Simulation summary

With r²SCAN, we obtain for the (1 0 1) face of orthorhombic Nb2AsO6F [#74] (remark: perhaps lowered by a distortion) a surface energy σ of 0.22 J/m².
Calculations on the (0 2 1) face of monoclinic Cu2HgGeTe3S [#8] with r²SCAN+rVV10 yield a surface energy σ of 0.50 J/m².
Calculations on the (001) surface of Tl2Te3 [C2/c] with r²SCAN+rVV10 yield a surface energy σ of 0.32 J/m².
With r²SCAN, we obtain for the (1 0 0) face of orthorhombic Li2SnTeO6 [#34] a surface energy σ of 1.09 J/m².
With r²SCAN, we obtain for the (10-12) face of trigonal SrSiTeO6 [#149] (remark: may be polar) a surface energy σ of 1.12 J/m².
Calculations on the (10-10) face of hexagonal Lu3Mn3Ga2Si [#189] with r²SCAN yield a surface energy σ of 1.75 J/m².
With r²SCAN+rVV10, we obtain for the (101) surface of Rb2Li2GeO4 [P-1] a surface energy σ of 0.48 J/m².
With r²SCAN+rVV10, we obtain for the (10-10) face of hexagonal Ba3Sr3As2N2 [#194] (remark: perhaps lowered by a distortion) a surface energy σ of 0.69 J/m².